Simulation summary

HSE06 predicts that CaNi2Si (Pmmn) (lattice parameters set to BaNi2Si values) has a computed Eg of 0.0 eV.